According to DFT (PBEsol), RhNiAgIn3 [Amm2] (biaxially strained by -2% in the (001) plane) (remark: doubtful) has an E(ε) − E(0) of 8.903 meV atom⁻¹.
According to DFT (r2SCAN), ordered Mg2Si0.5Ge0.5O4 [F-43m] (biaxially strained by -1.5% in the (001) plane) has an E(ε) − E(0) of 5.347 meV atom⁻¹ and a mean in-plane normal stress in the tension-positive convention of -5.702 GPa.
At the PET-OMat-S (machine-learned potential) level, TaW3Mo4Ru4Pt4 [Immm] (biaxially strained by -3% in the (001) plane) shows an E(ε) − E(0) of 42.65 meV atom⁻¹ and a mean in-plane normal stress in the tension-positive convention of -15.67 GPa.
At the GFN1-xTB (tight binding) level, Co3Si [P6_3/mmc] (+3% [1-100] uniaxial strain, lateral dimensions fixed) shows an E(ε) − E(0) of 9.481 meV atom⁻¹ and a longitudinal stress in uniaxial tension (+) or compression (−) of 8.328 GPa.
At the SevenNet-l3i5+D3(BJ) (machine-learned potential) level, InGaS3 [Cmc2_1] (biaxially strained by +2.4% in the (010) plane, cell otherwise fixed) shows an E(ε) − E(0) of 10.33 meV atom⁻¹ and a mean in-plane normal stress in the tension-positive convention of 2.949 GPa.
At the r²SCAN-L level, CaAuSb [P63mc] (+1.6% biaxial strain in the (10-10) plane) shows an E(ε) − E(0) of 2.350 meV atom⁻¹ and a mean in-plane normal stress in the tension-positive convention of 1.127 GPa.
According to DFT (PBEsol), TiMnCo4 [F-43m] (biaxially strained by +1.5% in the (001) plane) has an E(ε) − E(0) of 4.396 meV atom⁻¹ and a mean in-plane normal stress in the tension-positive convention of 3.944 GPa.
At the PET-OMat-S (machine-learned potential) level, Fe3Se4 [C2/m] (-1% uniaxial strain along [100]) shows an E(ε) − E(0) of 0.417 meV atom⁻¹ and a longitudinal stress in uniaxial tension (+) or compression (−) of -0.782 GPa.
According to DFT (r2SCAN), Cu6BiSbSe8 [Amm2] (biaxially strained by +1.2% in the (001) plane) has an E(ε) − E(0) of 1.029 meV atom⁻¹ and a mean in-plane normal stress in the tension-positive convention of 0.580 GPa.
At the DFT (r2SCAN) level, ordered HgSe0.8Te0.2 [P3m1] (uniaxial [0001] strain of -0.5%) shows an E(ε) − E(0) of 0.148 meV atom⁻¹ and a longitudinal stress in uniaxial tension (+) or compression (−) of -0.297 GPa.
At the MEAM (force field) level, Pt [R-3m] (biaxially strained by +1% in the (0001) plane) shows an E(ε) − E(0) of 3.190 meV atom⁻¹ and a mean in-plane normal stress in the tension-positive convention of 3.321 GPa.
At the DFT (r2SCAN) level, BaSbAs [P21/m] (+1% uniaxial strain along [001], other dimensions held) shows an E(ε) − E(0) of 0.563 meV atom⁻¹ and a longitudinal stress in uniaxial tension (+) or compression (−) of 0.620 GPa.
At the DFT (r2SCAN) level, MgLa2SiO6 [R-3] (biaxially strained by -2.4% in the (0001) plane) shows an E(ε) − E(0) of 16.62 meV atom⁻¹ and a mean in-plane normal stress in the tension-positive convention of -10.12 GPa.
At the PET-OMat-S (machine-learned potential) level, HfPd8 [I4/mmm] (+3% uniaxial strain along [001], other dimensions held) shows an E(ε) − E(0) of 8.124 meV atom⁻¹ and a longitudinal stress in uniaxial tension (+) or compression (−) of 5.398 GPa.
At the EAM (force field) level, L12 Pt3Ag [Pm-3m] (uniaxial [110] strain of -1%) shows an E(ε) − E(0) of 0.953 meV atom⁻¹ and a longitudinal stress in uniaxial tension (+) or compression (−) of -2.064 GPa.
At the DFT (PBEsol) level, Si2CO6 [C2] (biaxially strained by +1% in the (001) plane) shows an E(ε) − E(0) of 0.723 meV atom⁻¹ and a mean in-plane normal stress in the tension-positive convention of 1.531 GPa.
At the rigid-ion Morse (force field) level, 3R-CuAlO2 (+3% [1-100] uniaxial strain, lateral dimensions fixed) shows an E(ε) − E(0) of 7.319 meV atom⁻¹ and a longitudinal stress in uniaxial tension (+) or compression (−) of 7.600 GPa.
At the DFT (PBEsol) level, inverse spinel Mg2TiO4 [Imma] (biaxially strained by +3% in the (001) plane) shows an E(ε) − E(0) of 11.37 meV atom⁻¹ and a mean in-plane normal stress in the tension-positive convention of 5.661 GPa.
At the EAM (force field) level, Ta7Ni [Im-3m] (biaxially strained by +0.75% in the (110) plane) shows an E(ε) − E(0) of 1.610 meV atom⁻¹ and a mean in-plane normal stress in the tension-positive convention of 1.975 GPa.
According to DFT (r2SCAN), Y2WMoGe2C [Cm] (+3% uniaxial strain along [001]) has an E(ε) − E(0) of 7.541 meV atom⁻¹ and a longitudinal stress in uniaxial tension (+) or compression (−) of 4.549 GPa.
At the PET-OMAD-S (machine-learned potential) level, HfV2C2 [R-3m] (+3% [11-20] uniaxial strain, lateral dimensions fixed) shows an E(ε) − E(0) of 12.48 meV atom⁻¹ and a longitudinal stress in uniaxial tension (+) or compression (−) of 11.44 GPa.
According to MACE-MPA-0 (machine-learned potential), Y2Al3Si2 [C2/m] (biaxially strained by -3.6% in the (100) plane, cell otherwise fixed) has an E(ε) − E(0) of 34.64 meV atom⁻¹ and a mean in-plane normal stress in the tension-positive convention of -9.014 GPa.
According to DFT (r2SCAN), Zr3Bi2Sb [Cmcm] (uniaxial [010] strain of -3%) (remark: doubtful) has an E(ε) − E(0) of 12.54 meV atom⁻¹.
At the BEEF-vdW level, BaSeP2O8 [C2/m] (biaxially strained by -4.5% in the (001) plane, cell otherwise fixed) shows an E(ε) − E(0) of 35.07 meV atom⁻¹ and a mean in-plane normal stress in the tension-positive convention of -8.905 GPa.